According to rev-vdW-DF2, CCCHCHCCHO on the (111) surface of molybdenum has a shortest bond from adsorbate C to surface Mo of 2.14 Å, a shortest bond from adsorbate O to surface Mo of 2.07 Å, a longest C-C bond length within the adsorbate of 1.49 Å and a C-O bond length within the adsorbate of 1.43 Å.